Q: What does transition-state theory with Eckart tunneling on PW6B95-D3(BJ)//ωB97X-D3(BJ) give for the gas-phase abstraction Ru(CH2CHCHCH2)(PhEt) + Br → Ru(cyclo[C(CHCH3)CHCHCHCHCH])(CH2CHCHCH2) + HBr (PhEt: ethylbenzene) (remark: not checked against measurements; the pair may be trapped as a complex)?
A: The log10 of the high-pressure-limit rate constant (cm³ molecule⁻¹ s⁻¹) at 100 °C is -9.6, the log10 of the high-pressure-limit rate constant (cm³ molecule⁻¹ s⁻¹) at 200 °C is -9.8, the log10 of the high-pressure-limit rate constant (cm³ molecule⁻¹ s⁻¹) at 300 °C is -10.0 and the log10 of the high-pressure-limit rate constant (cm³ molecule⁻¹ s⁻¹) at 400 °C is -10.2.

Task: estimate the transition-state theory with Eckart tunneling on r2SCAN-D4//ωB97X-D3(BJ) result for Si(NH$_2$)(OCH$_3$)$_3$ + NH$_3$ → Si(NH$_2$)$_2$(OCH$_3$)$_2$ + CH$_3$OH (gas-phase protonolysis) (remark: the same calculation in ωB97M-V missed its lab check on rates).
Answer: log10 of the high-pressure-limit rate constant (cm³ molecule⁻¹ s⁻¹) at 100 °C -28.4, log10 of the high-pressure-limit rate constant (cm³ molecule⁻¹ s⁻¹) at 200 °C -25.5, log10 of the high-pressure-limit rate constant (cm³ molecule⁻¹ s⁻¹) at 300 °C -23.6 and log10 of the high-pressure-limit rate constant (cm³ molecule⁻¹ s⁻¹) at 400 °C -22.2

Task: estimate the transition-state theory with Eckart tunneling on PW6B95-D3(BJ)//ωB97X-D3(BJ) result for the gas-phase ligand exchange PtH(MeCp)(CH3)2 + BH3 → PtH2(MeCp)(CH3) + BH2CH3 (remark: not checked against measurements; a lower saddle may exist).
Answer: log10 of the high-pressure-limit rate constant (cm³ molecule⁻¹ s⁻¹) at 100 °C -22.3, log10 of the high-pressure-limit rate constant (cm³ molecule⁻¹ s⁻¹) at 200 °C -20.4, log10 of the high-pressure-limit rate constant (cm³ molecule⁻¹ s⁻¹) at 300 °C -19.2 and log10 of the high-pressure-limit rate constant (cm³ molecule⁻¹ s⁻¹) at 400 °C -18.3

Q: What does transition-state theory with Eckart tunneling on PW6B95-D3(BJ)//ωB97X-D3(BJ) give for the gas-phase abstraction Ta(CH3)3Cl2 + Cl → Ta(CH2)(CH3)2Cl2 + HCl (remark: not checked against measurements; overstated, as the saddle lies below the reactants)?
A: The log10 of the high-pressure-limit rate constant (cm³ molecule⁻¹ s⁻¹) at 100 °C is -9.5, the log10 of the high-pressure-limit rate constant (cm³ molecule⁻¹ s⁻¹) at 200 °C is -9.5, the log10 of the high-pressure-limit rate constant (cm³ molecule⁻¹ s⁻¹) at 300 °C is -9.7 and the log10 of the high-pressure-limit rate constant (cm³ molecule⁻¹ s⁻¹) at 400 °C is -9.9.

Task: estimate the transition-state theory with Eckart tunneling on PBE0-D3(BJ)//ωB97X-D3(BJ) result for the gas-phase oxidative addition CuCp + SiH2Cl2 → Cu(SiH2Cl)CpCl (remark: the same calculation in ωB97M-V missed its lab check on rates; overstated, as the saddle lies below the reactants; may be far slower at low pressure).
Answer: log10 of the high-pressure-limit rate constant (cm³ molecule⁻¹ s⁻¹) at 100 °C -9.5, log10 of the high-pressure-limit rate constant (cm³ molecule⁻¹ s⁻¹) at 200 °C -9.6, log10 of the high-pressure-limit rate constant (cm³ molecule⁻¹ s⁻¹) at 300 °C -10.0 and log10 of the high-pressure-limit rate constant (cm³ molecule⁻¹ s⁻¹) at 400 °C -10.6

Q: What does transition-state theory with Eckart tunneling on PBE0-D3(BJ)//ωB97X-D3(BJ) give for the gas-phase addition MoOCl4 + HCOOH → Mo(HCOO)(OH)Cl4 (remark: not checked against measurements; may be far slower at low pressure)?
A: The log10 of the high-pressure-limit rate constant (cm³ molecule⁻¹ s⁻¹) at 100 °C is -27.9, the log10 of the high-pressure-limit rate constant (cm³ molecule⁻¹ s⁻¹) at 200 °C is -25.0, the log10 of the high-pressure-limit rate constant (cm³ molecule⁻¹ s⁻¹) at 300 °C is -23.1 and the log10 of the high-pressure-limit rate constant (cm³ molecule⁻¹ s⁻¹) at 400 °C is -21.8.

Task: estimate the transition-state theory with Eckart tunneling on PW6B95-D3(BJ)//ωB97X-D3(BJ) result for gas-phase ligand exchange between RuOF$_4$ and TiCl$_4$ to form RuOClF$_3$ and TiCl$_3$F (remark: not checked against measurements).
Answer: log10 of the high-pressure-limit rate constant (cm³ molecule⁻¹ s⁻¹) at 100 °C -15.9, log10 of the high-pressure-limit rate constant (cm³ molecule⁻¹ s⁻¹) at 200 °C -15.6, log10 of the high-pressure-limit rate constant (cm³ molecule⁻¹ s⁻¹) at 300 °C -15.4 and log10 of the high-pressure-limit rate constant (cm³ molecule⁻¹ s⁻¹) at 400 °C -15.2

Q: What does transition-state theory with Eckart tunneling on PW6B95-D3(BJ)//ωB97X-D3(BJ) give for the gas-phase ligand exchange Ru(CH3)Cp(CO)2 + AlCl3 → Ru(CH3)Cl(CO)2 + AlCpCl2 (remark: not checked against measurements; in ωB97M-V at 300 °C it's limited by the products' separation, so only an upper bound; a lower saddle may exist)?
A: The log10 of the high-pressure-limit rate constant (cm³ molecule⁻¹ s⁻¹) at 100 °C is -29.0, the log10 of the high-pressure-limit rate constant (cm³ molecule⁻¹ s⁻¹) at 200 °C is -24.4, the log10 of the high-pressure-limit rate constant (cm³ molecule⁻¹ s⁻¹) at 300 °C is -21.4 and the log10 of the high-pressure-limit rate constant (cm³ molecule⁻¹ s⁻¹) at 400 °C is -19.4.

Q: What does transition-state theory with Eckart tunneling on r2SCAN-D4//ωB97X-D3(BJ) give for Al(C$_2$H$_5$)(CH$_3$O)$_2$ + CH$_3$OH → Al(CH$_3$O)$_3$ + C$_2$H$_6$ (gas-phase protonolysis) (remark: the same calculation in ωB97M-V missed its lab check on rates; overstated, as the saddle lies below the reactants)?
A: The log10 of the high-pressure-limit rate constant (cm³ molecule⁻¹ s⁻¹) at 100 °C is -10.6, the log10 of the high-pressure-limit rate constant (cm³ molecule⁻¹ s⁻¹) at 200 °C is -11.4, the log10 of the high-pressure-limit rate constant (cm³ molecule⁻¹ s⁻¹) at 300 °C is -12.0 and the log10 of the high-pressure-limit rate constant (cm³ molecule⁻¹ s⁻¹) at 400 °C is -12.3.

Q: What does transition-state theory with Eckart tunneling on r2SCAN-D4//ωB97X-D3(BJ) give for the protonolysis reaction RuCl₄(g) + HCOOH(g) → Ru(HCOO)Cl₃(g) + HCl(g) (remark: the same calculation in ωB97M-V missed its lab check on rates; a ground state's spin is unsure; needs a change of spin, so may be far slower; another path, which needs no crossing of spins, may set the rate)?
A: The log10 of the high-pressure-limit rate constant (cm³ molecule⁻¹ s⁻¹) for the triplet pathway at 100 °C is -14.7, the log10 of the high-pressure-limit rate constant (cm³ molecule⁻¹ s⁻¹) for the triplet pathway at 200 °C is -14.4, the log10 of the high-pressure-limit rate constant (cm³ molecule⁻¹ s⁻¹) for the triplet pathway at 300 °C is -14.2 and the log10 of the high-pressure-limit rate constant (cm³ molecule⁻¹ s⁻¹) for the triplet pathway at 400 °C is -14.0.

Q: What does transition-state theory with Eckart tunneling on CCSD(T)//ωB97X-D3(BJ) give for the abstraction Ti(CH$_3$)Cl$_3$(g) + H(g) → Ti(CH$_2$)Cl$_3$(g) + H$_2$(g) (remark: not checked against measurements; its basis overbinds saddles with such heavy atoms, so the barrier is probably too low)?
A: The log10 of the high-pressure-limit rate constant (cm³ molecule⁻¹ s⁻¹) at 100 °C is -14.5, the log10 of the high-pressure-limit rate constant (cm³ molecule⁻¹ s⁻¹) at 200 °C is -13.8, the log10 of the high-pressure-limit rate constant (cm³ molecule⁻¹ s⁻¹) at 300 °C is -13.2 and the log10 of the high-pressure-limit rate constant (cm³ molecule⁻¹ s⁻¹) at 400 °C is -12.8.

Task: estimate the transition-state theory with Eckart tunneling on r2SCAN-D4//ωB97X-D3(BJ) result for the gas-phase ligand exchange WOF4 + Al(C2H5)3 → WO(C2H5)F3 + Al(C2H5)2F (remark: not checked against measurements; overstated, as the saddle lies below the reactants).
Answer: log10 of the high-pressure-limit rate constant (cm³ molecule⁻¹ s⁻¹) at 100 °C -10.6, log10 of the high-pressure-limit rate constant (cm³ molecule⁻¹ s⁻¹) at 200 °C -11.6, log10 of the high-pressure-limit rate constant (cm³ molecule⁻¹ s⁻¹) at 300 °C -12.2 and log10 of the high-pressure-limit rate constant (cm³ molecule⁻¹ s⁻¹) at 400 °C -12.6

Task: estimate the transition-state theory with Eckart tunneling on ωB97M-V//ωB97X-D3(BJ) result for the gas-phase protolysis MnCp2 + HI → MnCpI + CpH (remark: this method missed its lab check on rates; a ground state's spin is unsure).
Answer: log10 of the high-pressure-limit rate constant (cm³ molecule⁻¹ s⁻¹) at 100 °C -16.4, log10 of the high-pressure-limit rate constant (cm³ molecule⁻¹ s⁻¹) at 200 °C -15.7, log10 of the high-pressure-limit rate constant (cm³ molecule⁻¹ s⁻¹) at 300 °C -15.2 and log10 of the high-pressure-limit rate constant (cm³ molecule⁻¹ s⁻¹) at 400 °C -14.8

Task: estimate the transition-state theory with Eckart tunneling on PBE0-D3(BJ)//ωB97X-D3(BJ) result for gas-phase ligand exchange between Pt(CH$_3$)Cl(CO)$_2$ and Al(CH$_3$)$_3$ to form Pt(CH$_3$)$_2$(CO)$_2$ and Al(CH$_3$)$_2$Cl (remark: not checked against measurements; overstated, as the saddle lies below the reactants).
Answer: log10 of the high-pressure-limit rate constant (cm³ molecule⁻¹ s⁻¹) at 100 °C -13.6, log10 of the high-pressure-limit rate constant (cm³ molecule⁻¹ s⁻¹) at 200 °C -14.0, log10 of the high-pressure-limit rate constant (cm³ molecule⁻¹ s⁻¹) at 300 °C -14.2 and log10 of the high-pressure-limit rate constant (cm³ molecule⁻¹ s⁻¹) at 400 °C -14.3

Q: What does transition-state theory with Eckart tunneling on PBE0-D3(BJ)//ωB97X-D3(BJ) give for the gas-phase reaction Co(acac)2 + OH → Co(CH$_{3}$C(O)CHC(CH$_{2}$)O)(acac) + H$_{2}$O (acac: acetylacetonate) (remark: not checked against measurements)?
A: The log10 of the high-pressure-limit rate constant (cm³ molecule⁻¹ s⁻¹) at 100 °C is -10.6, the log10 of the high-pressure-limit rate constant (cm³ molecule⁻¹ s⁻¹) at 200 °C is -11.1, the log10 of the high-pressure-limit rate constant (cm³ molecule⁻¹ s⁻¹) at 300 °C is -11.3 and the log10 of the high-pressure-limit rate constant (cm³ molecule⁻¹ s⁻¹) at 400 °C is -11.4.

Task: estimate the transition-state theory with Eckart tunneling on PBE0-D3(BJ)//ωB97X-D3(BJ) result for the gas-phase silylation Rh(Me-amd)(CO)2 + Si2H6 → Rh(SiH3)(CO)2 + SiH3N(C(CH3)(NCH3))(CH3) (Me-amd: N,N'-dimethylacetamidinate) (remark: not checked against measurements; another path may be far faster).
Answer: log10 of the high-pressure-limit rate constant (cm³ molecule⁻¹ s⁻¹) at 100 °C -20.7, log10 of the high-pressure-limit rate constant (cm³ molecule⁻¹ s⁻¹) at 200 °C -19.5, log10 of the high-pressure-limit rate constant (cm³ molecule⁻¹ s⁻¹) at 300 °C -18.7 and log10 of the high-pressure-limit rate constant (cm³ molecule⁻¹ s⁻¹) at 400 °C -18.1

Q: What does transition-state theory with Eckart tunneling on ωB97M-V//ωB97X-D3(BJ) give for Ga(CH$_3$)$_3$ + HBr → Ga(CH$_3$)$_2$Br + CH$_4$ (gas-phase protonolysis) (remark: this method missed its lab check on rates)?
A: The log10 of the high-pressure-limit rate constant (cm³ molecule⁻¹ s⁻¹) at 100 °C is -15.7, the log10 of the high-pressure-limit rate constant (cm³ molecule⁻¹ s⁻¹) at 200 °C is -15.1, the log10 of the high-pressure-limit rate constant (cm³ molecule⁻¹ s⁻¹) at 300 °C is -14.7 and the log10 of the high-pressure-limit rate constant (cm³ molecule⁻¹ s⁻¹) at 400 °C is -14.4.

Q: What does transition-state theory with Eckart tunneling on CCSD(T)//ωB97X-D3(BJ) give for SiHCl$_3$ + HBr → SiBrCl$_3$ + H$_2$ (gas-phase protonolysis) (remark: the same calculation in ωB97M-V missed its lab check on rates; its basis overbinds saddles with such heavy atoms, so the barrier is probably too low)?
A: The log10 of the high-pressure-limit rate constant (cm³ molecule⁻¹ s⁻¹) at 100 °C is -39.2, the log10 of the high-pressure-limit rate constant (cm³ molecule⁻¹ s⁻¹) at 200 °C is -33.7, the log10 of the high-pressure-limit rate constant (cm³ molecule⁻¹ s⁻¹) at 300 °C is -30.1 and the log10 of the high-pressure-limit rate constant (cm³ molecule⁻¹ s⁻¹) at 400 °C is -27.5.

Task: estimate the transition-state theory with Eckart tunneling on PBE0-D3(BJ)//ωB97X-D3(BJ) result for Ir(OH)$_2$F$_4$ + H$_2$O → Ir(OH)$_3$F$_3$ + HF (gas-phase protonolysis) (remark: the same calculation in ωB97M-V missed its lab check on rates; strong spin-orbit coupling is left out).
Answer: log10 of the high-pressure-limit rate constant (cm³ molecule⁻¹ s⁻¹) at 100 °C -35.2, log10 of the high-pressure-limit rate constant (cm³ molecule⁻¹ s⁻¹) at 200 °C -30.4, log10 of the high-pressure-limit rate constant (cm³ molecule⁻¹ s⁻¹) at 300 °C -27.3 and log10 of the high-pressure-limit rate constant (cm³ molecule⁻¹ s⁻¹) at 400 °C -25.1

Task: estimate the transition-state theory with Eckart tunneling on PW6B95-D3(BJ)//ωB97X-D3(BJ) result for gas-phase ligand exchange between RuCl₄ and SiH(CH₃)₃ to form RuHCl₃ and SiCl(CH₃)₃ (remark: not checked against measurements; a ground state's spin is unsure).
Answer: log10 of the high-pressure-limit rate constant (cm³ molecule⁻¹ s⁻¹) at 100 °C -18.7, log10 of the high-pressure-limit rate constant (cm³ molecule⁻¹ s⁻¹) at 200 °C -17.8, log10 of the high-pressure-limit rate constant (cm³ molecule⁻¹ s⁻¹) at 300 °C -17.3 and log10 of the high-pressure-limit rate constant (cm³ molecule⁻¹ s⁻¹) at 400 °C -16.8

Task: estimate the transition-state theory with Eckart tunneling on ωB97M-V//ωB97X-D3(BJ) result for WOCl$_4$ + PH$_3$ → WO(PH$_2$)Cl$_3$ + HCl (gas-phase protonolysis) (remark: this method missed its lab check on rates).
Answer: log10 of the high-pressure-limit rate constant (cm³ molecule⁻¹ s⁻¹) at 100 °C -24.1, log10 of the high-pressure-limit rate constant (cm³ molecule⁻¹ s⁻¹) at 200 °C -21.9, log10 of the high-pressure-limit rate constant (cm³ molecule⁻¹ s⁻¹) at 300 °C -20.3 and log10 of the high-pressure-limit rate constant (cm³ molecule⁻¹ s⁻¹) at 400 °C -19.2

Task: estimate the transition-state theory with Eckart tunneling on ωB97M-V//ωB97X-D3(BJ) result for the gas-phase protolysis BBr2I + HI → BBrI2 + HBr (remark: this method missed its lab check on rates).
Answer: log10 of the high-pressure-limit rate constant (cm³ molecule⁻¹ s⁻¹) at 100 °C -26.8, log10 of the high-pressure-limit rate constant (cm³ molecule⁻¹ s⁻¹) at 200 °C -24.0, log10 of the high-pressure-limit rate constant (cm³ molecule⁻¹ s⁻¹) at 300 °C -22.0 and log10 of the high-pressure-limit rate constant (cm³ molecule⁻¹ s⁻¹) at 400 °C -20.7

Q: What does transition-state theory with Eckart tunneling on ωB97M-V//ωB97X-D3(BJ) give for gas-phase SiH$_2$Cl$_2$ activation by Mo(C$_6$H$_6$)(CO)$_2$ through oxidative addition to yield Mo(SiH$_2$Cl)(C$_6$H$_6$)Cl(CO)$_2$ (remark: this method missed its lab check on rates; part of the path wasn't followed, so the barrier may be higher; overstated, as the saddle lies below the reactants; may be far slower at low pressure)?
A: The log10 of the high-pressure-limit rate constant (cm³ molecule⁻¹ s⁻¹) at 100 °C is -9.8, the log10 of the high-pressure-limit rate constant (cm³ molecule⁻¹ s⁻¹) at 200 °C is -10.7, the log10 of the high-pressure-limit rate constant (cm³ molecule⁻¹ s⁻¹) at 300 °C is -11.6 and the log10 of the high-pressure-limit rate constant (cm³ molecule⁻¹ s⁻¹) at 400 °C is -12.1.

Q: What does transition-state theory with Eckart tunneling on CCSD(T)//ωB97X-D3(BJ) give for gas-phase CH$_3$OH activation by IrCl(CO)$_3$ through oxidative addition to yield IrH(CH$_3$O)Cl(CO)$_3$ (remark: the same calculation in ωB97M-V missed its lab check on rates; may be far slower at low pressure; its basis overbinds saddles with such heavy atoms, so the barrier is probably too low)?
A: The log10 of the high-pressure-limit rate constant (cm³ molecule⁻¹ s⁻¹) at 100 °C is -36.4, the log10 of the high-pressure-limit rate constant (cm³ molecule⁻¹ s⁻¹) at 200 °C is -31.8, the log10 of the high-pressure-limit rate constant (cm³ molecule⁻¹ s⁻¹) at 300 °C is -28.7 and the log10 of the high-pressure-limit rate constant (cm³ molecule⁻¹ s⁻¹) at 400 °C is -26.4.

Q: What does transition-state theory with Eckart tunneling on r2SCAN-D4//ωB97X-D3(BJ) give for the protonolysis reaction SiH₂I₂(g) + CH₃SH(g) → SiH₂ISCH₃(g) + HI(g) (remark: the same calculation in ωB97M-V missed its lab check on rates; part of the path wasn't followed, so the barrier may be higher)?
A: The log10 of the high-pressure-limit rate constant (cm³ molecule⁻¹ s⁻¹) at 100 °C is -22.2, the log10 of the high-pressure-limit rate constant (cm³ molecule⁻¹ s⁻¹) at 200 °C is -20.5, the log10 of the high-pressure-limit rate constant (cm³ molecule⁻¹ s⁻¹) at 300 °C is -19.4 and the log10 of the high-pressure-limit rate constant (cm³ molecule⁻¹ s⁻¹) at 400 °C is -18.6.

Task: estimate the transition-state theory with Eckart tunneling on PW6B95-D3(BJ)//ωB97X-D3(BJ) result for the gas-phase oxidative addition Rh(CH2CHCH2)(CO) + SiH2Cl2 → Rh(CH2CHCH2)(SiH2Cl)Cl(CO) (remark: the same calculation in ωB97M-V missed its lab check on rates; part of the path wasn't followed, so the barrier may be higher; a lower saddle may exist; overstated, as the saddle lies below the reactants; may be far slower at low pressure).
Answer: log10 of the high-pressure-limit rate constant (cm³ molecule⁻¹ s⁻¹) at 100 °C -9.6, log10 of the high-pressure-limit rate constant (cm³ molecule⁻¹ s⁻¹) at 200 °C -9.7, log10 of the high-pressure-limit rate constant (cm³ molecule⁻¹ s⁻¹) at 300 °C -10.4 and log10 of the high-pressure-limit rate constant (cm³ molecule⁻¹ s⁻¹) at 400 °C -11.0

Q: What does transition-state theory with Eckart tunneling on CCSD(T)//ωB97X-D3(BJ) give for gas-phase ligand exchange between GaH$_2$(CH$_3$) and SiH$_4$ to form GaH$_3$ and SiH$_3$CH$_3$ (remark: not checked against measurements; its basis overbinds saddles with such heavy atoms, so the barrier is probably too low)?
A: The log10 of the high-pressure-limit rate constant (cm³ molecule⁻¹ s⁻¹) at 100 °C is -29.6, the log10 of the high-pressure-limit rate constant (cm³ molecule⁻¹ s⁻¹) at 200 °C is -26.2, the log10 of the high-pressure-limit rate constant (cm³ molecule⁻¹ s⁻¹) at 300 °C is -23.9 and the log10 of the high-pressure-limit rate constant (cm³ molecule⁻¹ s⁻¹) at 400 °C is -22.2.

Task: estimate the transition-state theory with Eckart tunneling on PW6B95-D3(BJ)//ωB97X-D3(BJ) result for Al(CH$_3$CH(CH$_3$)O)(CH$_3$)$_2$ + HBr → Al(CH$_3$CH(CH$_3$)O)(CH$_3$)Br + CH$_4$ (gas phase) (remark: the same calculation in ωB97M-V missed its lab check on rates).
Answer: log10 of the high-pressure-limit rate constant (cm³ molecule⁻¹ s⁻¹) at 100 °C -14.7, log10 of the high-pressure-limit rate constant (cm³ molecule⁻¹ s⁻¹) at 200 °C -14.5, log10 of the high-pressure-limit rate constant (cm³ molecule⁻¹ s⁻¹) at 300 °C -14.3 and log10 of the high-pressure-limit rate constant (cm³ molecule⁻¹ s⁻¹) at 400 °C -14.2

Q: What does transition-state theory with Eckart tunneling on PW6B95-D3(BJ)//ωB97X-D3(BJ) give for the gas-phase ligand exchange MoO2(acac)2 + SiH(CH3)3 → MoH(O)2(acac) + Si(CH3)3(OC(CH3)(CHC(CH3)(O))) (acac: acetylacetonate) (remark: not checked against measurements; part of the path wasn't followed, so the barrier may be higher)?
A: The log10 of the high-pressure-limit rate constant (cm³ molecule⁻¹ s⁻¹) at 100 °C is -33.6, the log10 of the high-pressure-limit rate constant (cm³ molecule⁻¹ s⁻¹) at 200 °C is -29.8, the log10 of the high-pressure-limit rate constant (cm³ molecule⁻¹ s⁻¹) at 300 °C is -27.4 and the log10 of the high-pressure-limit rate constant (cm³ molecule⁻¹ s⁻¹) at 400 °C is -25.6.

Task: estimate the transition-state theory with Eckart tunneling on PBE0-D3(BJ)//ωB97X-D3(BJ) result for the gas-phase oxidative addition Rh(Me-amd)(CO)2 + SiH2Cl2 → Rh(Me-amd)(SiH2Cl)Cl(CO)2 (Me-amd: N,N'-dimethylacetamidinate) (remark: the same calculation in ωB97M-V missed its lab check on rates; a lower saddle may exist; may be far slower at low pressure).
Answer: log10 of the high-pressure-limit rate constant (cm³ molecule⁻¹ s⁻¹) at 100 °C -26.4, log10 of the high-pressure-limit rate constant (cm³ molecule⁻¹ s⁻¹) at 200 °C -24.1, log10 of the high-pressure-limit rate constant (cm³ molecule⁻¹ s⁻¹) at 300 °C -22.6 and log10 of the high-pressure-limit rate constant (cm³ molecule⁻¹ s⁻¹) at 400 °C -21.6

Q: What does transition-state theory with Eckart tunneling on ωB97M-V//ωB97X-D3(BJ) give for the protonolysis channel of the gas-phase SnCl$_4$ + (CH$_3$)$_3$CNH$_2$ reaction leading to Sn((CH$_3$)$_3$CNH)Cl$_3$ + HCl (remark: this method missed its lab check on rates)?
A: The log10 of the high-pressure-limit rate constant (cm³ molecule⁻¹ s⁻¹) at 100 °C is -20.3, the log10 of the high-pressure-limit rate constant (cm³ molecule⁻¹ s⁻¹) at 200 °C is -19.2, the log10 of the high-pressure-limit rate constant (cm³ molecule⁻¹ s⁻¹) at 300 °C is -18.4 and the log10 of the high-pressure-limit rate constant (cm³ molecule⁻¹ s⁻¹) at 400 °C is -17.9.

Q: What does transition-state theory with Eckart tunneling on ωB97M-V//ωB97X-D3(BJ) give for the gas-phase oxidative addition of CH$_3$CH$_2$I to the rhodium complex Rh(hfac)(CO), yielding Rh(C$_2$H$_5$)(hfac)I(CO) (hfac: hexafluoroacetylacetonate) (remark: this method missed its lab check on rates; overstated, as the saddle lies below the reactants; may be far slower at low pressure; backside and radical paths weren't searched)?
A: The log10 of the high-pressure-limit rate constant (cm³ molecule⁻¹ s⁻¹) at 100 °C is -11.1, the log10 of the high-pressure-limit rate constant (cm³ molecule⁻¹ s⁻¹) at 200 °C is -12.0, the log10 of the high-pressure-limit rate constant (cm³ molecule⁻¹ s⁻¹) at 300 °C is -12.7 and the log10 of the high-pressure-limit rate constant (cm³ molecule⁻¹ s⁻¹) at 400 °C is -13.1.